Computed values

At the BEEF-vdW level, La2YLuPSbBi2 in Pm, No. 6 shows a formation energy from the elements of -1.05 eV per atom. At the DFT-HSE06 level, Al3N2As in Cm, No. 8 (remark: doubtful: it includes the strain energy of another functional's geometry) shows a formation energy from the elements of -0.74 eV per atom. According to optB88-vdW, ordered Cs0.5K2.5Bi in P3m1, No. 156 (remark: doubtful: it includes the strain energy of another functional's geometry) has a formation energy from the elements of -0.53 eV per atom. According to PET-OMat-S (machine-learned potential), YGa2Si2 in P-3m1, No. 164 has a formation energy from the elements of -0.31 eV per atom.